Simulation summary

one Re atom on free-standing graphene with a divacancy whose 4 rim atoms are replaced by O, where it lands, in a periodic sheet of 70 atoms by r2SCAN+rVV10 -> electron work function at the surface on the atom's side 3.94 eV
amorphous phase of InGaZnO₄ (270 K/ps quench), O atom (neighbours Ga at 1.87 Å (which has 5 O), In at 2.05 Å (5 O), In at 2.14 Å (6 O); 1.94 Å from the defect) at an O vacancy (charge +2; the missing O was bonded to 3 In; nearest metals In at 2.3 Å, In at 2.5 Å, In at 2.7 Å, In at 3.2 Å and Ga at 3.5 Å) by LAK ΔSCF on r2SCAN geometries (remark: not checked against measurements; a learned potential made the glass; without the cell's charged background, about 0.2 eV higher per unit of positive charge) -> EB(O 1s) − ⟨EB(O 1s, defect-free film)⟩ -0.63 eV
bare CoSi2(111), ending in a Si-Co-Si trilayer, O atom (bonded to C and Al, and to Si of the surface) of intact adsorbed AlMe2(OiPr), coverage 0.91 per nm² by PBEsol ΔSCF on r2SCAN+rVV10 geometries (remark: its lab check passed, but had no case like this; at best metastable, as a reacted form is lower) -> O 1s binding energy (referenced to the Fermi level, calibrated to one measured line) 532.14 eV
clean Co(0001) surface, reaction Hf(NMe2)4 → C8H23HfN4* + H* (by C-H scission; Hf(NMe2)4 = tetrakis(dimethylamido)hafnium) at a full inhibitor layer of aniline (bound by aniline → C6H6N* + ½ H2; 2.0 per nm²), 1.47 nm² slab cell, gas phase at 10 Pa by transition-state theory on optB88-vdW//r2SCAN+rVV10 (remark: not checked against measurements; an unconfirmed saddle; the inhibitors move aside, over an unknown barrier; with estimated vibrations) -> Ea(from adsorbed state, 250 °C) in the Arrhenius rate law 0.66 eV, log10(k/s⁻¹) from the adsorbed state at 250 °C 3.6, lg(k_rev/s⁻¹), T = 250 °C 11.7, log10 of the reaction probability per impingement at T = 250 °C -4.2
gas-phase reaction TiEt4 + H2O → TiEt3(OH) + C2H6 by transition-state theory on PBE0-D3(BJ) (remark: not checked against measurements; the barrier from the reactants' complex may be much higher) -> log10 of the pseudo-first-order rate constant in s⁻¹ at 100 Pa of co-reactant and 200 °C 0.1, log10 of the pseudo-first-order rate constant in s⁻¹ at 100 Pa of co-reactant and 300 °C 0.3, log10 of the pseudo-first-order rate constant in s⁻¹ at 100 Pa of co-reactant and 400 °C 0.5
gaseous Ta(NtBu)(NH2), name: amido(tert-butylimido)tantalum by ωB97M-V//ωB97X-D3(BJ) -> proportion of Ta 5d character in the extra electron's orbital in the optimised anion structure 89 %, proportion of Ta 6s character in the extra electron's orbital in the optimised anion structure 8 %, RMS radius of the excess-electron orbital in the relaxed anion 1.5 Å
gas-phase dissociative electron attachment e⁻ + SiMe(OSiH3) → Si(OSiH3)⁻ + CH3 by CCSD(T)//ωB97X-D3(BJ) (remark: not checked against measurements) -> thermochemical threshold at 0 K 2.38 eV
[Cu(C₅H₇NO₄)(H₂O)]⁻(aq), distorted T-shaped, singlet, ligand bound by 1 amine N and 1 carboxyl O; ligand, in any protonation state: L-glutamate by ωB97M-V/SMD//B3LYP-D4 with no outer waters -> Cu–N(amino) WBI 0.23, Wiberg bond index (WBI) for Cu–O(carboxyl) 0.07, Wiberg index of the copper–water bond 0.18